DFT results

amorphous InGaZnO$_4$ with a low mass density of 4.75 g cm⁻³, Zn atom (bonded to 4 O; 2.88 Å from the defect) at an O vacancy (charge +2; the missing O was bonded to 1 In, 1 Ga and 1 Zn; nearest metals In at 2.3 Å, Zn at 2.4 Å, Ga at 2.7 Å, Zn at 2.9 Å and Zn at 3.5 Å); r2SCAN meta-GGA (remark: not checked against measurements; a learned potential made the glass; includes a lasting rearrangement of the glass; without the cell's charged background, about 0.2 eV higher per unit of positive charge; with the core hole its sign may differ); Zn 1s binding energy shift in the initial-state approximation, relative to the Zn mean in the pristine film: 0.34 eV; initial-state contribution to the Zn 1s binding energy shift, referenced to the same atom with no defect present: 0.30 eV